Calculated properties

RPBE run on monoclinic lithium carbonate (Li2CO3) (C2/m, no. 12) finished: electron effective mass = 2.04 m0
GGA-PBEsol run on berlinite (AlPO4) (P3121) finished: electron effective mass = 0.50 m0
GGA-PBE run on monoclinic Al2 As3 Ga2 P1 (Cm, no. 8), -2% [100] uniaxial strain finished: electron effective mass = 0.10 m0
GGA-PBEsol run on monoclinic Hf1 O6 Sn1 Sr2 (C2/m, no. 12), at 4 gigapascals finished: electron effective mass = 0.39 m0
PBE+D3(BJ) run on monoclinic I6 K5 Rb1 (C2/m, no. 12) finished: electron effective mass = 0.32 m0
GGA-PBE run on orthorhombic Mg3 S3 Se1 Zn1 (Pmm2, no. 25) finished: electron effective mass = 0.23 m0
GLLB-SC run on hexagonal lead telluride (PbTe) (P63/mmc, no. 194) finished: electron effective mass = 0.19 m0; vs lab value: PbTe (halite, Fm-3m): electron mass 0.21 m_e (density-of-states)
GGA-PBEsol run on monoclinic Al3 Ga3 N8 Sc2 (Pm, no. 6) (remark: doubtful) finished: electron effective mass = 0.27 m0
GLLB-SC run on monoclinic Ge8 S1 Se3 Te4 (Pm, no. 6), +2.4% [010] uniaxial strain finished: electron effective mass = 0.30 m0
LAK run on In4GaP5 (Imm2), -1.2% uniaxial strain along [001] finished: electron effective mass = 0.12 m0
GFN1-xTB (tight binding) run on rhombohedral Hf1 N8 Si5 (R-3m, no. 166) (remark: doubtful) finished: electron effective mass = 2.84 m0
GGA-PBEsol run on Sc2GeSb2S7 (P-3m1) finished: electron effective mass = 0.45 m0
PW91 run on tetragonal S1 Se2 Te1 Zn4 (P-42m, no. 111) finished: electron effective mass = 0.10 m0
GGA-PBEsol run on monoclinic F3 N3 Sc4 (C2, no. 5), +1% [100] uniaxial strain finished: electron effective mass = 1.83 m0
r2SCAN meta-GGA run on SnSi3S8 (C2), +1.8% shear strain between [010] and [001] finished: electron effective mass = 0.65 m0
RPBE run on tetragonal Hf1 O6 Pb2 Zr1 (P4mm, no. 99) finished: electron effective mass = 0.33 m0